Computed values

* Nb3Se (Pm-3n): PET-OMat-S (machine-learned potential) frequency of the lowest Γ-point optical mode (negative values denote imaginary frequencies) 79.03 cm⁻¹
* Pt2CuIn (I4/mmm): r2SCAN meta-GGA intrinsic resistivity at 300 K 3.6 uOhm cm
* Nb5Sn2V (P-4m2): PET-OMAD-S (machine-learned potential) frequency of the lowest Γ-point optical mode (negative values denote imaginary frequencies) 85.47 cm⁻¹
* AlCl6Cs2K (Fm-3m): M08-SO computed energy band gap 8.33 eV
* AgInP2SSe5 (P1): BEEF-vdW average volume per atom 27.2 Å^3/atom
* NiSi4Ti (R-3m), ε_[11-20] = -1.5%, uniaxial: r2SCAN meta-GGA average DOS within approximately ±0.2 eV of the Fermi level 0.323 states/eV per atom, E_strain 1.863 meV per atom, σ (uniaxial, tension positive) -2.654 GPa
* InSc2Zn (Cmcm): HSE06 hybrid DFT formation energy per atom -0.45 eV atom⁻¹
* Au3Li (Pm-3m), using the Au3Cu cell parameters: DFT-LDA computed energy band gap 0.00 eV
* Rb5HBr3F (Cm): SevenNet-l3i5 (machine-learned potential) frequency of the lowest Γ-point optical mode (negative values denote imaginary frequencies) 26.62 cm⁻¹
* CdScSe2 (R-3m): DFT-LDA average volume per atom 21.3 Å^3/atom
* CoCuTi2 (Imm2), using the CoCuAl2 cell parameters: DFT (PBEsol) average DOS within approximately ±0.2 eV of the Fermi level 1.060 states/eV per atom, mean carrier speed at the Fermi energy 2.362 10⁵ m/s
* As2Ga4InP3 (R3m), ε_[11-20] = +1.5%, uniaxial: DFT (PBEsol) (remark: without LO-TO splitting) top zone-centre optical mode 371 cm⁻¹
* Ag2In2SSe3 (Pm): DFT-LDA (remark: doubtful: it includes the strain energy of another functional's geometry) ΔE_mix vs. Pmn21 AgInS2 and Pmn21 AgInSe2 -1.772 meV per atom
* CuN2Ti3 (P63/mmc): DFT-LDA computed energy band gap 0.00 eV
* WRu2Ni (P4/mmm): PET-OMat-S (machine-learned potential) (remark: without LO-TO splitting) top zone-centre optical mode 229 cm⁻¹
* CdMg2O6Zn3 (P3m1): DFT-LDA orientationally averaged effective hole mass (harmonic average) 1.077 m0
* Nb10CoRh (C2/m): r2SCAN meta-GGA (remark: doubtful: the cell and its end members may not have kept one structure) ΔE_mix vs. Cmmm Nb5Rh and Cmmm Nb5Co 3.261 meV per atom
* AlNaTe2 (P-3m1): PET-OMat-S (machine-learned potential) average volume per atom 27.6 Å^3/atom
* Br6CsGeSb (P312): r2SCAN+D3(BJ) formation energy per atom -1.12 eV atom⁻¹
* RbNaS (P-6m2): HSE06 hybrid DFT computed minimum direct band gap 2.837 eV
* Hf3Ir2TaTi6 (R3m): r2SCAN+rVV10 (remark: doubtful: it includes the strain energy of another functional's geometry) formation energy per atom -0.45 eV atom⁻¹
* Ni2Pt7 (P-31m): r2SCAN meta-GGA (remark: without LO-TO splitting) top zone-centre optical mode 202 cm⁻¹
* AgAuSe2Sr2Te4Y2 (Amm2): SevenNet-0 (machine-learned potential) average volume per atom 29.2 Å^3/atom
* Na4HCl2Br (P2/m): r2SCAN meta-GGA frequency of the lowest Γ-point optical mode (negative values denote imaginary frequencies) 19.52 cm⁻¹, ε∞ (isotropic average) 2.588, directionally averaged long-wavelength refractive index 1.609
* C3CdMg2N6 (C2/m): DFT (PBEsol) orientationally averaged effective hole mass (harmonic average) 1.016 m0, shear modulus (VRH average) 27.71 GPa, Young's modulus E in the Hill approximation 76.17 GPa, maximum zone-centre vibrational frequency of the computational cell 2107 cm⁻¹, ΔE_mix vs. R-3m MgCN2 and R-3m CdCN2 4.306 meV per atom, Poisson's ratio (Voigt–Reuss–Hill average) 0.374
* Cu2GaP4Sn (I-4): DFT (PBEsol) intrinsic resistivity at 300 K 31.2 uOhm cm
* Sn2YZn (P4/nmm), (001)-plane biaxial strain: +1%: r2SCAN meta-GGA (001) out-of-plane strain -0.901 %
* TiMo2Se6 (P3m1), -1.5% biaxial strain in the (0001) plane, other dimensions held: MS-B86bl average DOS within approximately ±0.2 eV of the Fermi level 0.128 states/eV per atom
* B3NP2 (Imm2), +3.6% uniaxial strain along [001], other dimensions held: v2-sregTM computed energy band gap 0.82 eV
* Mg4PdRh (P4/mmm): HSE06 hybrid DFT average volume per atom 17.5 Å^3/atom
* PtNi3Ge2 (P4mm): r2SCAN meta-GGA average DOS within approximately ±0.4 eV of the Fermi level 0.269 states/eV per atom
* As2Cu2PbSr (P-3m1), using the SrBaCu2As2 cell parameters: BEEF-vdW average DOS within approximately ±0.2 eV of the Fermi level 0.188 states/eV per atom